Simulation summary

Si(100)-(2×1):H with one H bonded to each Si of every dimer, band of the umbrella of CH3 bonded to C (mixed with the wag of CH2 bonded to C and N; one mode per cell) at the reacting site after the step Si-H* + Hf(NEtMe)4 → Si-NEtMe* + HfH(NEtMe)3, in-plane cell area of 1.2 nm² by rev-vdW-DF2 (remark: not checked against measurements; the product may have lower forms) → I_IR per cell (E ⊥ surface) 9.3 km/mol
(101)-oriented alpha-cristobalite SiO2 with 4.9 Q3 Si-OH surface sites per nm², band of the O-H stretch of weakly hydrogen-bonded OH bonded to Si (2 modes per cell) at the reacting site after the step O-H* + Si(nPr)(OMe)3 → O-Si(nPr)(OMe)2* + MeOH, in-plane cell area of 1.6 nm² by PBEsol (remark: not checked against measurements; the product may have lower forms) → I_IR per cell (E ⊥ surface) 6.3 km/mol